Calculated properties

bimolecular gas-phase abstraction step F + AlH(CH3)2 → Al(CH3)2 + HF by ωB97M-V on a saddle from the learned potential OrbMol-v2 (remark: not checked against measurements; DFT didn't confirm this saddle) => electronic energy of the doublet transition state relative to the separated reactants -221.1 kJ/mol
the gas-phase oxidative addition TaHCp2 + GeH4 → TaH2(GeH3)Cp2 by PBE0-D3(BJ) on a saddle from the learned potential OrbMol-v2 (remark: not checked against measurements; DFT didn't confirm this saddle; strong spin-orbit coupling is left out) => relative electronic energy of the TS of elementary step 2 of 2, triplet path, referenced to infinitely separated reactants 132.0 kJ/mol
homogeneous gas reaction in which Pt(CH3)2(CO) oxidatively adds HI to afford PtH(CH3)2I(CO) by PW6B95-D3(BJ) on a saddle from the learned potential OrbMol-v2 (remark: not checked against measurements; DFT didn't confirm this saddle) => zero-point-exclusive TS energy relative to the reactants at infinite separation (S = 0 path, elementary step 2 of 2) -63.0 kJ/mol
homogeneous gas reaction in which RuH2(PF3)3 oxidatively adds NH3 to afford RuH3(NH2)(PF3)3 by ωB97M-V on a saddle from the learned potential OrbMol-v2 (remark: not checked against measurements; DFT didn't confirm this saddle) => triplet-path TS energy relative to the isolated reactants (electronic, no ZPE) 302.4 kJ/mol
gas-phase formation of Re(SiHCl2)Cl4 and HCl from ReCl5 and SiH2Cl2 by silylation by ωB97M-V on a saddle from the learned potential OrbMol-v2 (remark: not checked against measurements; DFT didn't confirm this saddle; strong spin-orbit coupling is left out) => triplet-path TS energy relative to the isolated reactants (electronic, no ZPE) 109.2 kJ/mol